DFT-PBEsol run on trigonal ScGa4AlSb6 (P3m1) (remark: doubtful) finished: electron band mass = 0.37 mₑ
DFT-r2SCAN run on cubic Zr4Rh4Bi3Sb (P-43m) finished: electron band mass = 1.53 mₑ